Simulation summary

r²SCAN with HSE06 band edges gives a vacant silver site in CaAgP (#189) a (0/-1) defect level above the top of the valence band of 0.02 eV and a (0/-1) defect level below the bottom of the conduction band of 0.13 eV.
r²SCAN+rVV10 with HSE06 band edges gives zirconium at the praseodymium position in Rb3Pr3P4S16 (#2) (2i position, fractional coordinates 0.27, 0.98, 0.53) (remark: 4f levels left out) a (+1/0) defect level above the top of the valence band of 2.09 eV, a (+1/0) defect level below the bottom of the conduction band of 1.18 eV, a (0/-1) defect level above the top of the valence band of 3.07 eV and a (0/-1) defect level below the bottom of the conduction band of 0.20 eV.
r²SCAN with HSE06 band edges gives a vacant erbium site in ErMoO4F (#14) (remark: 4f levels left out) a (+2/+1) defect level above the top of the valence band of 0.65 eV, a (+2/+1) defect level below the bottom of the conduction band of 4.58 eV, a (+1/-1) defect level above the top of the valence band of 1.74 eV, a (+1/-1) defect level below the bottom of the conduction band of 3.50 eV, a (-2/-3) defect level above the top of the valence band of 2.33 eV and a (-2/-3) defect level below the bottom of the conduction band of 2.91 eV.
r²SCAN with HSE06 band edges predicts that an aluminum substitutional in γ-B (Wyckoff site 4g, x = 0.33, y = 0.98, z = 0) has a (+2/+1) defect level above the top of the valence band of 0.59 eV, a (+2/+1) defect level below the bottom of the conduction band of 1.62 eV, a (+1/0) defect level above the top of the valence band of 0.93 eV and a (+1/0) defect level below the bottom of the conduction band of 1.28 eV.
PBE0 gives fluorine at the oxygen position in hexagonal La2O3 (#164) a (+1/-1) defect level above the top of the valence band of 5.42 eV.
DFT-HSE06 gives F on O's site in CaP2O6 (Cc) (site 4a at 0.16 0.22 0.65) a (+1/-1) defect level above the top of the valence band of 4.50 eV and a (+1/-1) defect level below the bottom of the conduction band of 3.19 eV.
r²SCAN+rVV10 with HSE06 band edges gives an antimony-on-selenium antisite in Ag3SbSe4 (#31) (Wyckoff site 4b, x = 0.25, y = 0.62, z = 0.5) a (+1/-1) defect level above the top of the valence band of 0.36 eV and a (+1/-1) defect level below the bottom of the conduction band of 0.51 eV.
DD-RSH-CAM gives lithium at the mercury position in HgGa4P4Se (#160) a (0/-1) defect level above the top of the valence band of 0.05 eV and a (0/-1) defect level below the bottom of the conduction band of 1.70 eV.
DFT-HSE06 gives Mg on Si's site next to Mg on Si's site in beta-Si3N4 (P63/m) (remark: the host may rearrange around Mg_Si–Mg_Si(-1)) a (-1/-2) defect level above the top of the valence band of 1.52 eV and a (-1/-2) defect level below the bottom of the conduction band of 4.26 eV.
DD-RSH-CAM predicts that phosphorus at the silicon position in CaGeSiO5 (#15) (remark: further charges may be stable) has a (+1/0) defect level above the top of the valence band of 7.05 eV, a (+1/0) defect level below the bottom of the conduction band of 0.63 eV, a (0/-1) defect level above the top of the valence band of 7.37 eV and a (0/-1) defect level below the bottom of the conduction band of 0.32 eV.
DFT-r2SCAN gives a vacant silicon site neighboring an interstitial hydrogen atom in α-quartz SiO2 (#154) a (+1/0) defect level above the top of the valence band of 1.46 eV.
DFT-HSE06 gives V on Bi's site in bismuthinite (Bi2S3) (Pnma) (site 4c at 0.01 0.25 0.17) a (+3/+2) defect level above the top of the valence band of 0.29 eV, a (+3/+2) defect level below the bottom of the conduction band of 1.69 eV, a (+2/+1) defect level above the top of the valence band of 0.48 eV, a (+2/+1) defect level below the bottom of the conduction band of 1.51 eV, a (+1/0) defect level above the top of the valence band of 0.77 eV and a (+1/0) defect level below the bottom of the conduction band of 1.22 eV.
r²SCAN+rVV10 with HSE06 band edges predicts that an interstitial lithium atom in V2O5 (#12) (remark: further charges may be stable) has a (+1/0) defect level above the top of the valence band of 2.67 eV and a (+1/0) defect level below the bottom of the conduction band of 0.47 eV.
r²SCAN with HSE06 band edges gives lithium at the zinc position in NaZnPO4 (#14) (remark: further charges may be stable) a (0/-1) defect level above the top of the valence band of 1.97 eV and a (0/-1) defect level below the bottom of the conduction band of 3.90 eV.
r²SCAN with HSE06 band edges predicts that an oxygen self-interstitial in Ca2PtSnO6 (#14) (remark: further charges may be stable) has a (0/-1) defect level above the top of the valence band of 2.73 eV and a (0/-1) defect level below the bottom of the conduction band of 0.03 eV.
DFT-HSE06 predicts that a vacant aluminum site in ordered Sc0.125Al0.875N (#8) (2a site at (0.51, 0, 0.01)) (remark: further charges may be stable) has a (-1/-2) defect level above the top of the valence band of 2.28 eV, a (-1/-2) defect level below the bottom of the conduction band of 3.10 eV, a (-2/-3) defect level above the top of the valence band of 2.78 eV and a (-2/-3) defect level below the bottom of the conduction band of 2.60 eV.
r²SCAN+rVV10 with HSE06 band edges predicts that a bismuth self-interstitial in BiIn3S4 (#9) (remark: further charges may be stable) has a (+3/+2) defect level above the top of the valence band of 0.44 eV, a (+3/+2) defect level below the bottom of the conduction band of 0.76 eV, a (+2/+1) defect level above the top of the valence band of 0.52 eV, a (+2/+1) defect level below the bottom of the conduction band of 0.68 eV, a (+1/0) defect level above the top of the valence band of 1.19 eV and a (+1/0) defect level below the bottom of the conduction band of 0.01 eV.
r²SCAN with HSE06 band edges gives a phosphorus self-interstitial in defect zinc-blende Si3P4 (remark: further charges may be stable) a (+3/+2) defect level above the top of the valence band of 0.57 eV, a (+3/+2) defect level below the bottom of the conduction band of 0.45 eV, a (+2/+1) defect level above the top of the valence band of 0.61 eV, a (+2/+1) defect level below the bottom of the conduction band of 0.41 eV, a (+1/-1) defect level above the top of the valence band of 0.93 eV and a (+1/-1) defect level below the bottom of the conduction band of 0.09 eV.
r²SCAN+rVV10 with HSE06 band edges gives a selenium-on-germanium antisite in β-GeSe2 (crystallographic site 4e, x/a = 0.16, y/b = 0.5, z/c = 0.3) (remark: further charges may be stable) a (+2/0) defect level above the top of the valence band of 0.48 eV, a (+2/0) defect level below the bottom of the conduction band of 1.96 eV, a (0/-2) defect level above the top of the valence band of 1.79 eV and a (0/-2) defect level below the bottom of the conduction band of 0.65 eV.
DFT-HSE06 predicts that lanthanum at the zirconium position in zircon-type ZrSiO4 has a (+1/0) defect level above the top of the valence band of 0.15 eV, a (+1/0) defect level below the bottom of the conduction band of 6.31 eV, a (0/-1) defect level above the top of the valence band of 0.48 eV and a (0/-1) defect level below the bottom of the conduction band of 5.97 eV.
DD-RSH-CAM predicts that fluorine at the oxygen position in gamma-TeO2 (#19) (4a site at (0.17, 0.25, 0.22)) has a (+1/-1) defect level above the top of the valence band of 3.49 eV and a (+1/-1) defect level below the bottom of the conduction band of 1.68 eV.
PBE0 gives C on O's site next to a vacancy of O in monoclinic HfO2 (P21/c) (remark: C_O–v_O(+8) may not be converged; C_O–v_O(+6) may not be converged) a (+8/+6) defect level above the top of the valence band of 1.57 eV.
DFT-HSE06 predicts that a germanium self-interstitial in Sr3GeO5 (#130) has a (-1/-2) defect level above the top of the valence band of 3.99 eV and a (-1/-2) defect level below the bottom of the conduction band of 0.63 eV.
DFT-HSE06 predicts that phosphorus at the sulfur position in Ca(SCN)2 (#15) has a (+3/+2) defect level above the top of the valence band of 0.25 eV, a (+3/+2) defect level below the bottom of the conduction band of 4.35 eV, a (+2/+1) defect level above the top of the valence band of 0.36 eV, a (+2/+1) defect level below the bottom of the conduction band of 4.24 eV, a (+1/0) defect level above the top of the valence band of 1.31 eV and a (+1/0) defect level below the bottom of the conduction band of 3.29 eV.
r²SCAN with HSE06 band edges predicts that a scandium-on-copper antisite in 2H-CuScO2 (remark: further charges may be stable) has a (+2/+1) defect level above the top of the valence band of 2.03 eV, a (+2/+1) defect level below the bottom of the conduction band of 1.63 eV, a (+1/0) defect level above the top of the valence band of 2.49 eV, a (+1/0) defect level below the bottom of the conduction band of 1.18 eV, a (0/-1) defect level above the top of the valence band of 2.74 eV and a (0/-1) defect level below the bottom of the conduction band of 0.93 eV.
DFT-HSE06 predicts that a vacant calcium site in titanite-type CaAlSiO4F has a (-1/-2) defect level above the top of the valence band of 1.67 eV and a (-1/-2) defect level below the bottom of the conduction band of 5.59 eV.
DFT-HSE06 predicts that an interstitial lithium atom in w-BN has a (+1/0) defect level above the top of the valence band of 6.41 eV and a (+1/0) defect level below the bottom of the conduction band of 0.12 eV.
DD-RSH-CAM predicts that a bismuth self-interstitial in Sr2Bi2O7 (#74) has a (+5/+2) defect level above the top of the valence band of 1.69 eV and a (+5/+2) defect level below the bottom of the conduction band of 0.96 eV.
DFT-HSE06 gives a germanium-on-magnesium antisite in Mg2GeSe4 (#62) (4a site at (0, 0, 0)) (remark: further charges may be stable) a (+2/+1) defect level above the top of the valence band of 0.48 eV, a (+2/+1) defect level below the bottom of the conduction band of 1.95 eV, a (+1/0) defect level above the top of the valence band of 0.79 eV and a (+1/0) defect level below the bottom of the conduction band of 1.64 eV.
r²SCAN with HSE06 band edges predicts that a vacant copper site in SrCu2GeS4 (#154) has a (0/-1) defect level above the top of the valence band of 0.08 eV and a (0/-1) defect level below the bottom of the conduction band of 2.31 eV.
DD-RSH-CAM predicts that lithium at the zinc position in Ca2ZnO3 (#36) (remark: further charges may be stable) has a (+1/-1) defect level above the top of the valence band of 2.30 eV and a (+1/-1) defect level below the bottom of the conduction band of 3.50 eV.
DD-RSH-CAM predicts that fluorine at the sulfur position in AlPS4 (#112) has a (+1/0) defect level above the top of the valence band of 1.28 eV, a (+1/0) defect level below the bottom of the conduction band of 3.46 eV, a (0/-1) defect level above the top of the valence band of 2.50 eV and a (0/-1) defect level below the bottom of the conduction band of 2.24 eV.